Al2Au2Ba in C2/m, under an applied pressure of 0.5 GPa / rMS-RPBEl (remark: doubtful: it includes the strain energy of another functional's geometry) / enthalpy relative to the P4/nmm phase 62.93 meV per atom